Simulation summary

crystal	system	functional	remark	result
gaseous Sb(NH2)	name: amidoantimony	r2SCAN-D4//ωB97X-D3(BJ)	not checked against measurements	vertical electron detachment energy of the anion 0.92 eV
gaseous La(iPr-fmd)	name: (N,N'-diisopropylformamidinato)lanthanum	PBE0-D3(BJ)//ωB97X-D3(BJ)	not checked against measurements	vertical electron detachment energy of the anion 0.48 eV
gaseous OsCl3	name: osmium trichloride	B2GP-PLYP-D3(BJ)//ωB97X-D3(BJ)	not checked against measurements; includes a large, rough spin-orbit shift	vertical electron detachment energy of the anion 3.04 eV
gaseous RhI4	name: rhodium tetraiodide	CCSD(T)//ωB97X-D3(BJ)	not checked against measurements; a ground state's spin is unsure; probably a little low, as the bonds to iodine come out too short	vertical electron detachment energy of the anion 4.13 eV
gaseous PtMe3	name: trimethylplatinum	CCSD(T)//ωB97X-D3(BJ)	not checked against measurements; an electronic state is unsure	vertical electron detachment energy of the anion 2.82 eV
gaseous Cu(nacnac)(NH3)	name: ammine(N,N'-dimethyl-2,4-pentanediiminato)copper	ωB97M-V//ωB97X-D3(BJ)	not checked against measurements; the ion is at best metastable	vertical detachment energy (VDE) of the anion as a loosely bound fragment complex 0.21 eV